Computed values

| Formula | Case | Method | Remark | Result |
|---|---|---|---|---|
| gaseous AlH3(OMe2) | name: (dimethyl ether)trihydridoaluminium | r²SCAN-D4//ωB97X-D3(BJ) | not checked against measurements | vertical ionization energy 9.52 eV; ionization energy (adiabatic) 8.48 eV |
| gaseous Zn(NH2)2 | name: diamidozinc | ωB97M-V//ωB97X-D3(BJ) | not checked against measurements | vertical ionization energy 9.29 eV; ionization energy (adiabatic) 8.81 eV |
| gaseous Ir(MeCp)(cod) | name: (1,5-cyclooctadiene)(methylcyclopentadienyl)iridium | ωB97M-V//ωB97X-D3(BJ) | not checked against measurements | vertical ionization energy 7.10 eV; ionization energy (adiabatic) 6.58 eV |
| gaseous SiH2(CF3) | name: dihydrido(trifluoromethyl)silicon | ωB97M-V//ωB97X-D3(BJ) | not checked against measurements | vertical ionization energy 9.37 eV; ionization energy (adiabatic, cation rearranged) 6.59 eV; vertical electron affinity (VEA) 1.63 eV; first VDE of the corresponding monoanion 2.87 eV |